- NaBC4O8 (I-42m): r2SCAN net magnetization 0.00 μB/atom